First-principles data

With DFT-r2SCAN, we obtain for Pd7Sb3 [C2/m] a ħω_p of 4.23 eV, a root-mean-square Fermi velocity of 5.20 ×10⁵ m/s, an interconnect figure of merit ρλ of 15.4 ×10⁻¹⁶ Ω m², a smallest principal plasma frequency of 3.63 eV, a largest principal plasma frequency of 4.54 eV and a resistivity–mean free path product along the best axis of 13.2 ×10⁻¹⁶ Ω m².
With r²SCAN+rVV10 shifted to the HSE06 gap, we obtain for C16H24MgN2O8 [P-1] a photon energy at which the direct absorption coefficient reaches 1 μm⁻¹ of 4.80 eV, a computed E_onset − E_g of 0.08 eV, a photon energy at which the direct absorption coefficient reaches 10 μm⁻¹ of 5.03 eV, a direct contribution to the absorption coefficient at 589 nm of 0.00 per μm and an ideal solar cell efficiency η (thickness L = 0.5 μm, direct absorption) of 0.0 %.
With DFT-r2SCAN, we obtain for AlCV2 [R-3m] a wavelength of the dip in reflectivity of 600 nm and a reflectance at the local minimum of the reflection spectrum of 47 %.
Calculations on AgBaBr4Rb [P21/m] with r²SCAN+rVV10 yield a computed band gap of 3.3 eV.
With DFT-r2SCAN, we obtain for WPt2 [I4/mmm] a W–Pt nearest-neighbor distance of 2.73 Å.
Calculations on V3Mo8 [C2/m] with DFT-r2SCAN yield an ε_2^inter(3 eV) of 22 and an ε_2^inter(5 eV) of 17.
With r²SCAN+U shifted to the HSE06 gap, we obtain for CsUBr6 [R-3m] a computed E_onset − E_g of 0.22 eV, a photon energy at which the direct absorption coefficient reaches 10 μm⁻¹ of 3.08 eV, a direct contribution to the absorption coefficient at 589 nm of 0.00 per μm and an ideal solar cell efficiency η (thickness L = 0.5 μm, direct absorption) of 6.9 %.
Calculations on Cu9HoMg2 [P63/mmc] with DFT-r2SCAN yield a hyperbolic spectral bandwidth Δ(ħω) of 0.00 eV and an absorptive part ε_2 of the interband dielectric function averaged from 800 to 2500 nm of 52.
With DFT-r2SCAN, we obtain for Al2NPtTi3 [Fd-3m] a modulus of rigidity of 123 GPa, an elastic modulus (E) of 303 GPa, a Poisson's ratio σ of 0.23, a crystal density of 7.06 g cm⁻³, a B of 187 GPa and a universal elastic anisotropy index of 0.01.
With DFT-r2SCAN, we obtain for Ru3Sb2Sc3Si [P-62m] a density of states at the Fermi energy including spin-orbit interaction of 0.29 per eV per atom.
Calculations on ordered Sr0.7Ca0.3 [C2/m] with DFT-r2SCAN yield a ħω_p of 1.81 eV, a root-mean-square Fermi velocity of 4.07 ×10⁵ m/s, an interconnect figure of merit ρλ of 67.8 ×10⁻¹⁶ Ω m², a smallest principal plasma frequency of 1.73 eV, a largest principal plasma frequency of 1.88 eV and a resistivity–mean free path product along the best axis of 58.2 ×10⁻¹⁶ Ω m².
With DFT-r2SCAN, we obtain for BiF6K [P42/mcm] an electron effective mass m_n* (density of states) of 1.4 m_0, a conduction band effective density of states N_c at 300 K of 4.3e+19 per cm³, an energy of the next conduction band above the lowest one of 0.21 eV, a hole effective mass m_p* of 15 m_0, an effective hole mass for density of states calculations of 13 m_0 and a valence band effective density of states N_v at 300 K of 1.2e+21 per cm³.
With DFT-r2SCAN, we obtain for LiPdPt6 [Fm-3m] a real part of the dielectric constant at a wavelength of 633 nm of -24 and an imaginary permittivity ε″ at 633 nm of 22.
With DFT-r2SCAN, we obtain for Ba2(CN2)F2 [P-3m1] (remark: elastically unstable) an elastic stiffness constant C11 of 80.5 GPa, an elastic stiffness constant C12 of 38.8 GPa, an elastic stiffness constant C13 of 41.6 GPa, an elastic stiffness constant C33 of 88.3 GPa, an elastic stiffness constant C44 of -1.1 GPa and an elastic stiffness constant C14 of -0.3 GPa.
With r²SCAN+rVV10, we obtain for RbGdMnSe3 [Cmcm] a Mn–Se nearest-neighbor distance of 2.48 Å, a Gd–Se nearest-neighbor distance of 2.90 Å and a Rb–Se nearest-neighbor distance of 3.45 Å.
With DFT-r2SCAN, we obtain for La3RuZn [P-1] an elastic stiffness constant C44 of 13.1 GPa, an elastic stiffness constant C55 of 13.3 GPa, an elastic stiffness constant C66 of 13.6 GPa, an elastic stiffness constant C14 of -0.2 GPa, an elastic stiffness constant C15 of -2.1 GPa and an elastic stiffness constant C16 of 3.3 GPa.